DFT results

HSEsol predicts that manganese iron sulfide (MnFeS3) (P21/m, no. 11) has a magnetization M of 1.00 Bohr magnetons per atom. r2SCAN-L gives ordered Ni5Si0.5Ge0.5 (P-1, no. 2) a magnetization M of 0.19 Bohr magnetons per atom. rMS-RPBEl gives CaCo2B2N (I4/mmm, no. 139) a magnetization M of 0.14 Bohr magnetons per atom. r2SCAN meta-GGA gives a (010)-oriented intermetallic WCo5Pt6 surface (Cmmm, no. 65) (slab thickness = 11.3 Å) a magnetization M of 0.84 Bohr magnetons per atom.